Pb2PtPuO6 (space group C2/m, #12) by r²SCAN+U → mean Bader charge (Pb) 1.43 e, mean Bader charge (Pt) 1.09 e, mean Bader charge (Pu) 2.52 e, mean Bader charge (O) -1.08 e
MgRhPdSn (space group F-43m, #216) by r²SCAN → mean Bader charge (Mg) 1.62 e, mean Bader charge (Rh) -1.13 e, mean Bader charge (Pd) -0.91 e, mean Bader charge (Sn) 0.43 e